Computed values

crystal; system; theory; remark; result
bare Ge(100), with buckled dimers (p(2×2)); "Si atom (in C4H13N2Si; bonded to H and 2 N, and to Ge of the surface) of the adsorbed product of the step SiH(NMe2)3 → SiH(NMe2)2* + NMe2*, coverage 0.78 per nm²"; r2SCAN+rVV10; the product may have lower forms; "bond length Si-H 1.48 Å; shortest bond length Si-N 1.70 Å; longest bond length Si-N 1.89 Å; bond length Si-Ge (to the surface) 2.37 Å; height above the adsorbate-free surface's top heavy atom 1.8 Å"
clean (101) face of TiO2 in the anatase structure; Si atom (bonded to 2 H and 2 Cl) of intact adsorbed SiH2Cl2, at a coverage of 0.86/nm²; r2SCAN+rVV10; at best metastable, as a reacted form is lower; "bond length Si-H 1.47 Å; bond length Si-Cl 2.06 Å; height above the adsorbate-free surface's top heavy atom 2.5 Å"
TiN(111), with a full layer of NH in the places of the next N; "Si atom (in SiH3; bonded to 3 H, and to N of the surface) of the adsorbed product of the step N-H* + SiH3(NiPr2) → N-SiH3* + HNiPr2, coverage 1.08 per nm²"; r2SCAN+rVV10; "an idealized termination; the product may have lower forms"; "bond length Si-H 1.50 Å; bond length Si-N (to the surface) 1.70 Å; height above the adsorbate-free surface's top heavy atom 1.7 Å"
bare m-ZrO2(-111) surface; Si atom (bonded to H and 3 C) of intact adsorbed SiHMe3, at a coverage of 0.75/nm²; r2SCAN+rVV10; at best metastable, as a reacted form is lower; "bond length Si-H 1.51 Å; bond length Si-C 1.86 Å; height above the adsorbate-free surface's top heavy atom 2.0 Å"